{"formula": "4H-SiC", "case": "Mg_C defect, 4H polytype, C k site, charge state +4, off-site Mg resembling an interstitial-vacancy pair, free-carrier scattering neglected, directionally averaged", "xc": "PBEsol (partly with r2SCAN force constants) + T-matrix and Boltzmann transport", "remark": "the same calculation in r2SCAN missed its lab check on dopants that give free carriers; the defect's scattering is probably a little low; rough, as it's largely extrapolated to long waves; from a small supercell, whose images affect the defect strongly; rough, as an atom is too loosely held to be harmonic", "lattice thermal conductivity κ_L (300 K, 1e21 defects/cm³) [W/(m K)]": 42.5}